Computed values

When a Ga atom (bonded to 4 O; 3.39 Å from the defect) at an O vacancy (charge +2; the missing O was bonded to 2 Ga and 1 Zn; nearest metals Zn at 2.1 Å, Ga at 2.7 Å, Ga at 2.9 Å, Ga at 3.3 Å and Ga at 3.3 Å) in amorphous In-Ga-Zn oxide (In:Ga:Zn = 1:2:1) is calculated with DFT-r2SCAN (remark: such values missed their lab check; a learned potential made the glass; includes a lasting rearrangement of the glass), the quadrupole coupling C_Q of ⁷¹Ga is 23.9 MHz and the field-gradient asymmetry η is 0.29.
When a Ga atom (bonded to 5 O at 1.84 to 2.14 Å) in amorphous In-Ga-Zn oxide (In:Ga:Zn = 4:2:3) (defect-free, quenched sample 1) is calculated with HSE06 on r2SCAN geometries (remark: such values missed their lab check; a learned potential made the glass; the sign means little, as η is near 1), the quadrupole coupling C_Q of ⁷¹Ga is -16.0 MHz.
We ran HSE06 on r2SCAN geometries on a Ga atom (bonded to 5 O at 1.88 to 2.08 Å) in amorphous In-Ga-Zn oxide (In:Ga:Zn = 2:2:1) (defect-free, quenched sample 6) (remark: such values missed their lab check; a learned potential made the glass) and found that its quadrupole coupling C_Q of ⁷¹Ga is 14.1 MHz.
When a Ga atom (neighbours O at 1.81, 1.85, 1.86 and 1.86 Å; nearest metal Ga at 3.15 Å; 3.82 Å from the defect) at an O vacancy (charge +2; the missing O was bonded to 3 In and 1 Ga; nearest metals In at 2.4 Å, In at 2.4 Å, In at 2.7 Å, Ga at 3.0 Å and Ga at 3.5 Å) in amorphous In-Ga oxide (In:Ga = 3:1) is calculated with DFT-r2SCAN (remark: such values missed their lab check; a learned potential made the glass; includes a lasting rearrangement of the glass), the quadrupole coupling C_Q of ⁷¹Ga is -10.4 MHz and the field-gradient asymmetry η is 0.73.
We ran HSE06 on r2SCAN geometries on a Ga atom (bonded to 4 O; 3.17 Å from the defect) at interstitial H (charge +1; as a hydroxyl; nearest metals Ga at 2.4 Å, Zn at 2.4 Å, Zn at 2.4 Å, Zn at 2.7 Å and Zn at 2.9 Å) in amorphous ternary oxide containing gallium and zinc in a mole ratio of 1 to 2 (remark: such values missed their lab check; a learned potential made the glass; includes a lasting rearrangement of the glass) and found that its quadrupole coupling C_Q of ⁷¹Ga is 26.4 MHz.
When a Ga atom (bonded to 4 O; 3.92 Å from the defect) at interstitial H (charge -1; as H on metal; nearest metals In at 1.8 Å, In at 2.0 Å, Ga at 2.8 Å, In at 3.0 Å and In at 3.6 Å) in amorphous In-Ga oxide (In:Ga = 1:2) is calculated with LAK on r2SCAN geometries (remark: such values missed their lab check; a learned potential made the glass; usually not the lowest form at this charge; includes a lasting rearrangement of the glass), the quadrupole coupling C_Q of ⁷¹Ga is -9.6 MHz.
We ran LAK on r2SCAN geometries on a Ga atom (bonded to 4 O; 3.48 Å from the defect) at an O vacancy holding two H (charge +2; as one H on metal and a hydroxyl; the missing O was bonded to 1 In and 2 Ga; nearest metals In at 2.0 Å, Ga at 2.2 Å, Ga at 2.2 Å, Ga at 3.2 Å and In at 3.3 Å) in amorphous ternary oxide containing indium and gallium in a mole ratio of 1 to 1 (remark: such values missed their lab check; a learned potential made the glass; the structure isn't a minimum in HSE06) and found that its quadrupole coupling C_Q of ⁷¹Ga is -18.9 MHz.
When a Ga atom (bonded to 4 O and 1 H; to 4 O without the defect; 1.75 Å from the defect) at interstitial H (charge -1; as H on metal; nearest metals Ga at 1.7 Å, Ga at 1.8 Å, Ga at 2.6 Å, Ga at 3.2 Å and Ga at 3.4 Å) in Ga2O3 with an amorphous structure is calculated with LAK on r2SCAN geometries (remark: such values missed their lab check; a learned potential made the glass; usually not the lowest form at this charge), the quadrupole coupling C_Q of ⁷¹Ga is 14.2 MHz.
We ran HSE06 on r2SCAN geometries on a Ga atom (bonded to 4 O; 3.87 Å from the defect) at an O vacancy holding one H (charge +1; as H on metal; the missing O was bonded to 1 In and 3 Ga; nearest metals Ga at 2.0 Å, Ga at 2.3 Å, Ga at 2.4 Å, In at 2.5 Å and Ga at 3.7 Å) in InGaZnO4 with an amorphous structure (remark: such values missed their lab check; a learned potential made the glass) and found that its quadrupole coupling C_Q of ⁷¹Ga is -14.9 MHz.
We ran r2SCAN with semicore states on a Ga atom (bonded to 6 O at 1.92 to 2.07 Å) in amorphous In-Ga-Zn oxide (In:Ga:Zn = 1:4:1) (defect-free, quenched sample 1) (remark: such values missed their lab check; a learned potential made the glass) and found that its quadrupole coupling C_Q of ⁷¹Ga is -9.4 MHz.
When a Ga atom (bonded to 4 O at 1.80 to 1.86 Å) (the higher in coupling of 2 such) in amorphous ternary oxide containing gallium and zinc in a mole ratio of 1 to 1 (quenched structure 1, no defects) is calculated with LAK on r2SCAN geometries (remark: such values missed their lab check; a learned potential made the glass; the sign means little, as η is near 1), the quadrupole coupling C_Q of ⁷¹Ga is 13.7 MHz.
When a Ga atom (bonded to 4 O at 1.78 to 1.88 Å) in amorphous In-Ga-Zn oxide (In:Ga:Zn = 1:3:2) (defect-free, quenched sample 3) is calculated with DFT-r2SCAN (remark: such values missed their lab check; a learned potential made the glass), the quadrupole coupling C_Q of ⁷¹Ga is -18.6 MHz and the field-gradient asymmetry η is 0.84.
We ran DFT-r2SCAN on a Ga atom (bonded to 4 O; 3.38 Å from the defect) at interstitial H (charge +1; as a hydroxyl; nearest metals In at 2.4 Å, In at 2.8 Å, Zn at 2.8 Å, In at 2.8 Å and In at 2.9 Å) in a-In–Ga–Zn–O with cation ratio In:Ga:Zn = 3:1:1 (remark: such values missed their lab check; a learned potential made the glass) and found that its quadrupole coupling C_Q of ⁷¹Ga is 23.1 MHz and its field-gradient asymmetry η is 0.38.
When a Ga atom (bonded to 4 O; 2.33 Å from the defect) at interstitial H (charge +1; as a hydroxyl; nearest metals Ga at 2.3 Å, Ga at 2.3 Å, Zn at 2.7 Å, In at 2.8 Å and Zn at 3.0 Å) in a-In–Ga–Zn–O with cation ratio In:Ga:Zn = 2:1:2 is calculated with HSE06 on r2SCAN geometries (remark: such values missed their lab check; a learned potential made the glass), the quadrupole coupling C_Q of ⁷¹Ga is -13.5 MHz.
We ran DFT-r2SCAN on a Ga atom (bonded to 5 O; 3.83 Å from the defect) at an O vacancy holding two H (charge +2; as one H on metal and a hydroxyl; the missing O was bonded to 4 In; nearest metals In at 2.1 Å, In at 2.2 Å, In at 2.3 Å, In at 2.6 Å and In at 3.6 Å) in amorphous ternary oxide containing indium and gallium in a mole ratio of 2 to 1 (remark: such values missed their lab check; a learned potential made the glass; the sign means little, as η is near 1) and found that its quadrupole coupling C_Q of ⁷¹Ga is 6.4 MHz and its field-gradient asymmetry η is 0.94.
When a Ga atom (neighbours O at 1.81 and 1.89 Å; H at 1.58 and 1.62 Å; nearest metal Ga at 3.03 Å; 1.58 Å from the defect) at an O vacancy holding two H (charge 0; as two H on metals; the missing O was bonded to 2 In, 1 Ga and 1 Zn; nearest metals In at 1.8 Å, Ga at 2.1 Å, Zn at 2.4 Å, In at 2.4 Å and In at 3.4 Å) in a-In–Ga–Zn–O with cation ratio In:Ga:Zn = 2:3:1 is calculated with DFT-r2SCAN (remark: such values missed their lab check; a learned potential made the glass), the quadrupole coupling C_Q of ⁷¹Ga is 16.3 MHz and the field-gradient asymmetry η is 0.36.
We ran LAK on r2SCAN geometries on a Ga atom (bonded to 4 O at 1.81 to 1.88 Å) in amorphous In-Ga-Zn oxide (In:Ga:Zn = 1:1:2) (defect-free, quenched sample 2) (remark: such values missed their lab check; a learned potential made the glass) and found that its quadrupole coupling C_Q of ⁷¹Ga is -17.7 MHz.
We ran DFT-r2SCAN on a Ga atom (bonded to 5 O and 1 H; to 5 O without the defect; 1.76 Å from the defect) at interstitial H (charge -1; as H on metal; nearest metals Ga at 1.7 Å, Ga at 1.8 Å, Ga at 3.2 Å, Ga at 3.3 Å and Ga at 3.6 Å) in amorphous ternary oxide containing gallium and zinc in a mole ratio of 2 to 1 (remark: such values missed their lab check; a learned potential made the glass; usually not the lowest form at this charge; includes a lasting rearrangement of the glass) and found that its quadrupole coupling C_Q of ⁷¹Ga is 10.9 MHz and its field-gradient asymmetry η is 0.76.
We ran LAK on r2SCAN geometries on a Ga atom (bonded to 4 O at 1.81 to 1.86 Å) in a-In–Ga–Zn–O with cation ratio In:Ga:Zn = 1:3:6 (quenched structure 1, no defects) (remark: such values missed their lab check; a learned potential made the glass) and found that its quadrupole coupling C_Q of ⁷¹Ga is 14.8 MHz.